| formula | system | method | molecular dipole moment [D] | Rh-C bond length (avg.) [Å] |
|---|---|---|---|---|
| gaseous Rh(C10H16)(C5Me5) (C10H16 has SMILES CC1=C(C)C(C)C(C)=C1C) | from the crystal with space group Pbca, 8 formula units per primitive cell | rev-vdW-DF2 | 0.76 | 2.190 |